{"formula": "Mg2Pt5Ge", "sg": "Pbam", "xc": "r2SCAN meta-GGA", "modulus of rigidity (G) [GPa]": 77, "Young's modulus E [GPa]": 204}
{"formula": "ScCoSi(101) surface", "sg": "Pnma", "xc": "r2SCAN meta-GGA", "adsorption energy of the undissociated NH3 molecule with the r²SCAN meta-GGA [eV]": -1.10}
{"formula": "ordered Rb1.5Na0.5RuO4", "sg": "P-3m1", "case": "species: O2", "xc": "r2SCAN meta-GGA", "O2 release energy [eV per molecule]": 2.32, "first-stage gravimetric O2 release capacity [%]": 1.8}
{"formula": "nickel niobate", "sg": "P4_2/mnm", "xc": "HSE06 hybrid DFT", "max. atomic moment [μB]": 1.72, "spontaneous magnetization [T]": 0.00, "energy of the lowest non-ferromagnetic order relative to the ferromagnetic state [meV per magnetic atom]": -4}
{"formula": "Sr2La2O5", "sg": "Cmce", "case": "neutral vacant O site (Va_O), under oxygen-rich conditions", "xc": "r2SCAN meta-GGA", "E_form [eV]": 6.5}
{"formula": "YIn2Se4", "sg": "R-3m", "xc": "r2SCAN+rVV10", "E_exfol [meV/Å^2]": 18.7, "exfoliation energy per unit area without the van der Waals term [meV/Å^2]": 5.1}
{"formula": "CdIn2GeAs4(102) surface", "sg": "I-42m", "xc": "r2SCAN meta-GGA", "adsorption energy of the undissociated H2 molecule with the r²SCAN meta-GGA [eV]": -0.05}
{"formula": "Ag2HgSnTe4", "sg": "I-42m", "xc": "HSE06 hybrid DFT", "heat of formation [eV/atom]": -0.2}
{"formula": "Ta2VB4(112) surface", "sg": "Immm", "xc": "r2SCAN meta-GGA", "work function Φ [eV]": 4.4}
{"formula": "Cu7AgP16", "sg": "P1", "xc": "r2SCAN meta-GGA", "crystallographic density D_x [g/cc]": 4.44, "energy relative to competing phases [meV/atom]": 14, "cohesive energy [eV/atom]": 3.66}
{"formula": "TaMo4Si3", "sg": "I4/mcm", "case": "(001) surface", "xc": "r2SCAN meta-GGA", "specific surface energy [J m⁻²]": 2.3}
{"formula": "KPd2", "sg": "Fd-3m", "xc": "r2SCAN meta-GGA", "net magnetic moment μ [μB per atom]": 0.0}
{"formula": "Fe5Ga3", "sg": "Fmm2", "xc": "r2SCAN meta-GGA", "crystallographic density D_x [g/cc]": 7.96, "energy relative to competing phases [meV/atom]": 59, "cohesive energy [eV/atom]": 4.04, "total density of states (TDOS) at E_F [per eV per atom]": 0.44}
{"formula": "HfPd7P2", "sg": "I4/mmm", "xc": "r2SCAN meta-GGA", "net magnetic moment μ [μB per atom]": 0.0}
{"formula": "Sc2SbS", "sg": "R-3m", "xc": "DFT (PBEsol)", "weighted surface energy γ̄ (Wulff shape) [J m⁻²]": 0.566, "Wulff area ratio A_{hkl}/A_total for the dominant form [%]": 100, "degree of flatness of the equilibrium particle shape": 1, "elongation of the equilibrium crystal shape": 1.04, "Wulff shape sphericity Ψ": 0.81, "ΔE_f (5 nm particle) [eV/atom]": -1.350}
{"formula": "Ti7Ta8RuC16(013) surface", "sg": "P-1", "xc": "r2SCAN meta-GGA", "specific surface energy [J m⁻²]": 1.7}
{"formula": "hexagonal tungsten bronze-type aluminum fluoride", "case": "Co interstitial (Co_i)", "xc": "the study of a defect (r2SCAN, against HSE06's band edges)", "ΔH_f of the defect at E_F = E_VBM + E_g/2 in its most favorable growth limit [eV]": 2.78, "interstitial formation energy at mid-gap (elemental reference) [eV]": 2.78}
{"formula": "K16Na16SnO3(TeO3)15", "sg": "P3", "xc": "HSE06 hybrid DFT", "calculated smallest direct band-gap energy E_g,dir [eV]": 3.97, "calculated SOC-corrected band gap [eV]": 3.95}
{"formula": "CaCe2P3", "sg": "P-3m1", "xc": "r2SCAN meta-GGA", "bulk modulus [GPa]": 70}
{"formula": "MnBe16Sn7Ge8As32", "sg": "P-4", "xc": "r2SCAN meta-GGA", "calculated VBM–CBM gap [eV]": 0.0}
{"formula": "V2CdC", "sg": "P63/mmc", "xc": "r2SCAN meta-GGA", "crystallographic density D_x [g/cc]": 7.13, "energy relative to competing phases [meV/atom]": 67, "cohesive energy [eV/atom]": 4.87, "total density of states (TDOS) at E_F [per eV per atom]": 0.51}
{"formula": "Sr7Cu16FeO24", "sg": "Cm", "xc": "r2SCAN+U, with HSE06's ε∞", "max. Gamma-point phonon frequency (incl. LO/TO splitting) [cm^-1]": 693}
{"formula": "Sr15Ni16NbO48", "sg": "P1", "xc": "r2SCAN+U", "average volume per atom [Å^3/atom]": 12}
{"formula": "ordered Ga0.5Al0.5As0.5P0.5", "sg": "I2_12_12_1", "xc": "HSE06 hybrid DFT", "HSE06 hole complexity factor": 1.8, "HSE06 hole effective mass along the lightest direction [m_0]": 0.54, "largest principal hole effective mass (HSE06) [m_0]": 0.56, "smallest HSE06-calculated vertical energy distance from the hole band to the next band near the VB edge [eV]": 0.01, "assured hole complexity factor calculated with the HSE06 hybrid functional": 1.8, "assured valence-band density of states effective mass at the HSE06 level [m_0]": 0.81}
{"formula": "MgGa2SnN4", "sg": "Pmn21", "case": "(110) surface", "xc": "r2SCAN+rVV10", "VBM depth below vacuum [eV]": 5.5}
{"formula": "Dy3Au3Bi4", "sg": "I-43d", "xc": "the study of doping limits (r2SCAN, against HSE06's band edges)", "n-type doping limit below the CBM [eV]": -0.15, "VBM-referenced Fermi energy at the hole-doping limit [eV]": -0.18}
{"formula": "CaNiGe3", "sg": "I4mm", "xc": "r2SCAN meta-GGA", "average volume per atom [Å^3/atom]": 18}
{"formula": "BaRh3Pb2", "sg": "P6/mmm", "xc": "r2SCAN meta-GGA", "crystallographic density D_x [g/cc]": 10.71, "energy relative to competing phases [meV/atom]": 46, "cohesive energy [eV/atom]": 4.31, "total density of states (TDOS) at E_F [per eV per atom]": 0.38}
{"formula": "NaIn7Si4F24", "sg": "P-43m", "xc": "PBE0", "calculated VBM–CBM gap [eV]": 5.3}
{"formula": "aluminum sulfide(0001) surface", "sg": "R-3m", "xc": "r2SCAN+rVV10", "specific surface energy [J m⁻²]": 0.1}
{"formula": "Ba3Dy2O6", "sg": "I4/mmm", "xc": "HSE06 hybrid DFT", "remark": "4f levels left out", "calculated VBM–CBM gap [eV]": 4.1}
{"formula": "Sr2Nb5O9", "sg": "P4/mmm", "xc": "r2SCAN meta-GGA", "heat of formation [eV/atom]": -2.8}